DFT results

| Crystal | Space group | Case | Method | Remark | Result |
|---|---|---|---|---|---|
| NiGeO3 | R-3 | (0001) surface, 13.6 Å film | vdW-DF-cx | - | maximum atom-resolved spin moment 1.573 μ_B |
| rhombohedral BaGa2B2O7 | R32 | - | r2SCAN | - | strong optical absorption onset E_onset at 10 μm⁻¹ 6.290 eV; spectral reflectance at 589 nm 5.646 %; index of refraction n for 589 nm light 1.623; absorption index k at 589 nm 0.000; index of refraction n for 193 nm light 1.913; absorption index k at 193 nm 0.179 |
| monoclinic CaGe2O5 | - | vanadium atom occupying a Ca lattice site, 1 in 4 | vdW-DF2 | doubtful: it includes the strain energy of another functional's geometry | energy of substitution 4.17 eV |
| tetragonal WAs | I41md | - | MACE-MPA-0 (machine-learned potential) | - | V/N 16.0 A^3/atom |
| cubic Cs2MnCl6 | Fm-3m | (110) surface plane, 3.6 Å film | r2SCAN | - | CBM depth below vacuum 5.16 eV |
| tetragonal In3Al2Sb5 | I-4m2 | - | HSE12s | - | calculated Eg^dir 1.015 eV |
| CdHg2S3 | Imm2 | - | MACE-MPA-0 (machine-learned potential) | - | V/N 26.9 A^3/atom |
| monoclinic TaWMo3 | Cm | (010) surface plane, 4.5 Å film | PBEsol | - | work function φ 4.54 eV |
| triclinic Mo4SSe3Te4 | P1 | S_Mo× (next to 2 S, 2 Se and 2 Te), 24-atom cell | r2SCAN+rVV10 | - | average outward relaxation of the first-neighbor shell around the defect 0.192 Å; largest host-atom relaxation distance 0.668 Å |
| orthorhombic CrRu2Pt3 | Amm2 | - | r2SCAN-L | doubtful: it includes the strain energy of another functional's geometry | E_form -0.01 eV/atom |
| orthorhombic YAlGeO5 | Pbam | - | BLYP | doubtful: it includes the strain energy of another functional's geometry | E_form -2.86 eV/atom |
| rhombohedral Zr8C5N3 | R-3m | P_C (site 1 of 3), 10% P | LDA | - | density of electronic states g(E) within roughly 0.4 eV on either side of the Fermi level 0.255 states/eV per atom |
| monoclinic ZrTi2Sn2Se10 | C2/m | 2D form, 1 layer | r2SCAN+D3(BJ) | - | ionization potential 5.87 eV |
| spinel ZnGa2O4 | Fd-3m | Re substituting for Ga, 6.25% Re | HSE06 | - | calculated largest energy gap near the Fermi level 2.478 eV; calculated energy separation between the highest filled and lowest empty states 0.414 eV; total spin magnetic moment of the cell 2 μ_B; maximum atom-resolved spin moment 1.270 μ_B |
| rhombohedral NiSe | R-3m | Sb_Ni, 1 in 14 | r2SCAN | doubtful: it includes the strain energy of another functional's geometry | energy of substitution 1.47 eV |
| hexagonal Mg3NiPd2Ga3 | P-62m | - | r2SCAN | doubtful | c-axis length 3.175 Å |